ωB97M-V/SMD//B3LYP-D4 with no outer waters gives aqueous [Pb(C2O4)(H2O)2] (distorted seesaw, singlet, ligand bound by 2 carboxyl O; ligand, in any protonation state: oxalate) a lowest lead–carboxyl oxygen Wiberg bond order of 0.31, a Pb–O(ligand carboxyl) Wiberg bond order (max.) of 0.35, a smallest WBI between Pb and a coordinated water molecule of 0.19 and a max. WBI(Pb–OH2) of 0.26.